1. Ir_2 on H-terminated α-cristobalite SiO2(101) (Si-H density 4.9 nm⁻²), lowest-energy motif found, surface reactions not excluded: PBEsol (remark: the same calculation in r2SCAN+rVV10 missed its lab check; may include a change of the surface itself; it reacts with the surface, and a lower structure may well be missing) energy per atom to break the cluster up completely into isolated adatoms on the surface 1.34 eV
2. isolated system of one neutral sulfur atom and one neutral vanadium atom, collision treated classically, repulsive wall only, lowest state found, as a function of relative translational energy: scalar-relativistic ωB97M-V (remark: not checked against measurements) transport cross-section σ_tr at E = 100 eV 3.11 Å², transport cross-section σ_tr at E = 300 eV 1.87 Å², transport cross-section σ_tr at E = 1000 eV 0.892 Å², transport cross-section σ_tr at E = 3000 eV 0.398 Å²
3. Si(100)-(2×1), with one H on each dimer atom, etch step (*Si)2(*SiH)SnF + HF(g) + H2O(g) → (*Si)2SnF2 + *SiH2 + H2O(g) (HF breaking the Sn-Si dimer bond, with H2O as the proton's relay; Sn in place of the reacting Si atom), 1.18 nm² cell: transition-state theory on rev-vdW-DF2//r²SCAN+rVV10 (remark: r2SCAN+rVV10 missed its lab check on barriers) log10 of the rate constant in s⁻¹ for reaction from the adsorbed state at 25 °C -7.1, log10 of the rate constant in s⁻¹ for reaction from the adsorbed state at 250 °C 1.1, log10 of the rate constant in s⁻¹ for reaction from the adsorbed state at 600 °C 5.5
4. substitutional Cl at the O site in amorphous Al2O3 between two Ru(0001) electrodes, 2.0 Å from the outermost atomic plane of the electrode at interface 1, coordinated by 2 Al and 1 Ru, 10.5×10¹³ cm⁻²: LAK (remark: one site in one model; the defect moves or rebonds away from this site; only its sign was checked against measurements) ΔΦ_e, positive for increasing effective work function -0.50 eV
5. gas-phase insertion Pt(CH3)2(cod) + SiCl2 → Pt(SiCl2CH3)(CH3)(cod), cod: 1,5-cyclooctadiene: PW6B95-D3(BJ)//ωB97X-D3(BJ) (remark: the same calculation in ωB97M-V missed its lab check on activation energies) ΔH‡ (298 K, singlet path, vs. separated reactants) -55.7 kJ/mol
6. gaseous TiCl2Br2, name: dibromodichlorotitanium: CCSD(T)//ωB97X-D3(BJ) vertical ionization energy 10.87 eV
7. gas-phase dissociation nBuSH → nPr + CH2SH, parent molecule: 1-butanethiol: CCSD(T)//ωB97X-D3(BJ) (remark: not checked against measurements) bond dissociation energy at 0 K 3.51 eV
8. bare monoclinic HfO2(001), etch step *Hf + *OH + HBr(g) → *Hf-Br + H2O(g) (HBr turning OH into H2O; once the site has reacted with 1 HBr), 1.06 nm² cell: r²SCAN+rVV10 (remark: the reference surface relaxed to a lower form; the saddle covers only a later part of the step; the surface is metastable, as it has a lower form) interatomic Hf-Br distance in the activated complex (bond made by the reaction) 2.83 Å, interatomic O-H distance in the activated complex (bond made by the reaction) 1.54 Å, r(Br-H) at the TS, bond broken 1.52 Å, O–Hf distance at the saddle point, shorter of two bonds broken by the reaction 2.09 Å, r‡(O-Hf), longer of two cleaved bonds 2.28 Å, lower bound on the magnitude of the transition-state imaginary frequency 304 cm-1
9. MoO2I(a) → MoOI(a) + O(a) on the Mo(110) surface with a preadsorbed oxygen density of 6.2 atoms/nm², in-plane cell area 1.12 nm²: harmonic transition-state theory on rev-vdW-DF2 (remark: this method missed its lab check on clean surfaces' barriers; the layer rearranges into a higher form than its reference, and a lower one may exist) lg(k_fwd/s⁻¹) at 200 °C 9.1, lg(k_fwd/s⁻¹) at 300 °C 9.7, lg(k_fwd/s⁻¹) at 400 °C 10.1, log10 of the reverse reaction rate per site in s⁻¹ at unit coverages and 300 °C 4.3
10. gas-phase ion-pair formation e⁻ + Sn(NMe2)4 → Sn(NMe2)3⁺ + NMe2⁻ + e⁻: ωB97M-V//ωB97X-D3(BJ) (remark: not checked against measurements) thermochemical reaction threshold ΔE(0 K) 8.23 eV
11. one Fe atom on suspended graphene with a H-saturated double vacancy, each of its 4 edge atoms bearing one H: RPBE on r²SCAN+rVV10 geometries (remark: the same calculation in r2SCAN+rVV10 missed its lab check) E_bind at the most favourable binding site, free-atom reference, positive when bound 0.88 eV, saddle-point energy for passing through, measured from the free-atom limit -0.26 eV, most favourable site energy, adatom on the perfect sheet taken as zero -0.91 eV, energy difference between the penetration transition state and an adatom on the pristine sheet, positive if the transition state is higher -0.29 eV
12. oxidation of the Si–Si bond in the silicon cluster model SiH2(SiH3)-SiH3 by ClO⁻ in aqueous solution, +3 explicit H2O, 1 M etchant, 1-step oxidation, alternative to the lowest route found: PBE0-D3(BJ)/SMD//B3LYP-D4 (remark: this method missed its lab check) Gibbs free energy barrier at 25 °C (largest rise from the reactants or any preceding minimum) 53.7 kJ/mol
13. TiN(111) capped with a complete F layer in place of the next N layer, HfCl4 adsorbed, A = 0.93 nm² per cell: r²SCAN+rVV10 μ_cell(after adsorption) − μ_cell(before adsorption), positive for the positive end outward -0.04 e Å, adsorption-induced work function change 0.08 eV, zero-point energy correction to the adsorption energy 0.01 eV, harmonic adsorption entropy at 250 °C and 1 bar -158 J/(mol K)
14. Si(001)-2×1 with H background coverage around the reaction site and one C atom just beneath that site, reaction Cl* + H* → HCl(g) (recombinative desorption) at neighbouring atoms of two dimers in one row (Si-Cl and Si-H), A = 2.36 nm² per surface cell: r²SCAN+rVV10 (remark: not checked against measurements) reaction energy ΔE_r to the isolated products 3.27 eV, reaction energy to the adsorbed products, before desorption 3.03 eV, E_des (product) 0.24 eV
15. α-Al2O3 (space group No. 167), V_O-V_O complex, charge +1, spin 1/2, about Ci symmetry, nucleus: Al with 5 O at 1.84 to 1.95 Å, with the most spin, mean of 2 alike: r²SCAN on HSE06 geometries aluminum-27 nuclear quadrupole coupling eQV_zz/h 6.33 MHz, Voronoi spin population of the atom 0.178 electrons
16. first transition state in the aqueous cleavage of the Ge-Si bond of Ge(OSiH3)2(SiH3)-SiH3 (a cluster model of SiGe under its native oxide) by HF, 3 further explicit waters, etchant at 1 mol/L, associative path; at this point: Ge-F forms and 2 H transfers: ωB97M-V/SMD//B3LYP-D4 WBI of the Ge–Si bond to the leaving group 0.94, partial charge on the central Ge from IAO population analysis 0.83 e, intrinsic atomic orbital (IAO) charge of the departing silicon 0.45 e, Wiberg bond order of the Ge–F bond being formed 0.17
17. alpha-GeTe (space group No. 160), Cd_Ge center: HSE06 minimum Cd–Te interatomic distance in charge state 0 2.88 Å, Δr(Cd) from the lattice site, q = 0 0.06 Å
18. a-InGaO (In:Ga = 1:1), In atom (bonded to 5 O; 2.94 Å from the defect) at interstitial H (charge +1; as a hydroxyl; nearest metals In at 2.7 Å, In at 2.7 Å, In at 2.9 Å, Ga at 2.9 Å and In at 3.0 Å): HSE06 on r²SCAN geometries (remark: such values missed their lab check, which had only other elements; a learned potential made the glass; the sign means little, as η is near 1) indium-115 quadrupolar coupling C_Q 85 MHz
19. tetragonal (P42/nmc) ZrO2 co-doped with 3.12 at.% Lu and 3.12 at.% Ta (cation basis), σ = 0, single SQS configuration, Zr30LuTaO64: r²SCAN+rVV10 (remark: this method missed its lab check; functionals disagree widely) orientationally averaged static dielectric constant, clamped cell 56.5, lowest principal static dielectric constant at constant strain 19.0, intermediate principal static dielectric constant at constant strain 73.0, maximum principal value of the clamped static dielectric tensor (constant strain) 77.6
20. interstitial H in a-InGaZnO4 at a reduced density of 4.75 g/cm³, +1 charge state, OH with O bonded to In×2 (2.13/2.14 Å), d(H···O) = 2.89 Å to the next O: r2SCAN (remark: a learned potential made the glass; this method's wavenumbers just missed their lab check) harmonic ν(O-H) 3779 cm-1, d(O–H) 0.965 Å, net Bader charge of H 0.59 e
21. gas-phase dissociative electron attachment e⁻ + BMe2(SMe) → BMe(SMe)⁻ + CH3: r²SCAN-D4//ωB97X-D3(BJ) (remark: not checked against measurements) thermochemical reaction threshold ΔE(0 K) 3.69 eV
22. gas-phase reaction RuCl4 + CH3OH → Ru(CH3O)Cl3 + HCl: CCSD(T)//ωB97X-D3(BJ) (remark: the same calculation in ωB97M-V missed its lab check on activation energies; the saddle lies below the separated products; a ground state's spin is unsure; its basis overbinds saddles with such heavy atoms, so the barrier is probably too low) ΔH‡ (298 K, singlet path, vs. separated reactants) 9.3 kJ/mol
23. amorphous In-Ga-Zn oxide (In:Ga:Zn = 10:1:1), In atom (neighbours O at 2.10, 2.10, 2.12, 2.18 and 2.25 Å; H at 2.44 Å; nearest metal Ga at 3.25 Å; 2.44 Å from the defect) at interstitial H (charge 0; as H on metal; nearest metals Zn at 1.8 Å, In at 2.4 Å, Ga at 2.7 Å, In at 3.0 Å and Ga at 3.1 Å): LAK on r²SCAN geometries (remark: a learned potential made the glass; the isotropic part lacks core polarization; this form is never the stable one in HSE06) A_iso(¹¹⁵In) -109 MHz, principal value of A(¹¹⁵In) with the smallest magnitude -104 MHz, ¹¹⁵In HFCC (intermediate-magnitude principal component) -109 MHz, strongest principal hyperfine coupling to the indium-115 nucleus -114 MHz
24. isolated system of one neutral technetium atom and one neutral hafnium atom, lowest-energy state found, with respect to the isolated atoms: scalar-relativistic ωB97M-V (remark: not checked against measurements; lacks spin-orbit coupling, which matters here) potential energy of interaction with the atoms 1.1 Å apart 123.3 eV, potential energy of interaction with the atoms 1.2 Å apart 72.74 eV, potential energy of interaction with the atoms 1.3 Å apart 41.92 eV, potential energy of interaction with the atoms 1.4 Å apart 22.98 eV, potential energy of interaction with the atoms 1.5 Å apart 11.44 eV, potential energy of interaction with the atoms 1.6 Å apart 4.661 eV